Simulation summary

r2SCAN+rVV10 run on CoThCl (space group R-3m) finished: interlayer sliding barrier = 1.32 meV/Å^2, interlayer sliding barrier (at the harder gap if there are two) = 1.32 meV/Å^2
r2SCAN run on Hf2SiAs3 (space group P-4m2) finished: mass per unit volume = 9.34 g/cm³, energy relative to the most stable decomposition products = 12 meV per atom, atomisation energy per atom = 5.16 eV per atom, N(EF) = 0.26 per eV per atom